compound  symmetry  theory  volume [Å³ per atom]
Cu2Al  Fm-3m, no. 225  vdW-DF3-opt2  14.9